Formula & Space group & System & Method & Result \\
\hline
SrMg$_{4}$Sc & F$\bar{4}$3m & - & WC & lowest optical phonon at the zone centre (negative if imaginary) 112.0 cm⁻¹ \\
ZnMnSn & P4/nmm & using the MgMnSn cell parameters & r2SCAN meta-GGA & lowest optical phonon at the zone centre (negative if imaginary) 64.21 cm⁻¹ \\
PbCdSn2Te4 & P2/m & -1.6% uniaxial strain along [001] & PET-OMat-S (machine-learned potential) & lowest optical phonon at the zone centre (negative if imaginary) 15.16 cm⁻¹ \\
ordered CuBS$_{1.5}$Se$_{0.5}$ & C2 & (001)-plane biaxial strain: +2%, cell clamped out of plane & DFT (PBEsol) & lowest optical phonon at the zone centre (negative if imaginary) 88.92 cm⁻¹; mean electronic relative permittivity 8.974; long-wavelength refractive index (mean over directions) 2.996 \\